- RuSi (ruthenium monosilicide) (Pm-3m), dissolved Pt, element-rich limits at μi = μi(pure element) or where a vacancy formation energy reaches zero, other compounds neglected: RPBE on r2SCAN geometries (remark: the same calculation in r2SCAN missed its lab check; this route is in doubt) equilibrium activation energy for diffusion by the Si vacancy mechanism, relative to its most stable site (Ru-rich limit) 3.57 eV, equilibrium activation energy Q for diffusion via Si vacancies in the Si-rich limit, measured from its lowest-energy site 4.98 eV